crystal  symmetry  case  method  surface energy [J/m2]
cubic Mg1 Se4 Y2(311) surface  No. 227  -  DFT-r2SCAN  0.7
InGaO3  R-3  (01-12) surface  DFT-r2SCAN  1.4